Ba4SeSTe2 (Pmm2) | DFT (r2SCAN) (remark: doubtful) | effective mass of electrons 0.41 m_0
Na4C4P3N (Fmm2, orthorhombic) | PET-OMat-S (machine-learned potential) (remark: doubtful: the cell and its end members may not have kept one structure) | energy relative to the composition-weighted average of NaCN and NaCP in their Pmmn forms 43.14 meV/atom
SnZrBr6 (R-3) | DFT-PBEsol | C13 12.77 GPa | C33 32.05 GPa | C44 15.29 GPa | Poisson's ratio ν_H in the Hill approximation 0.246 | isotropic aggregate V_P 2.615 km/s | transverse acoustic velocity v_T in polycrystalline form 1.517 km/s
Ag4SnSe5, (001) film, about 8 Å thick, with Ti for the outermost Sn | DFT (r2SCAN) | work function φ 5.9 eV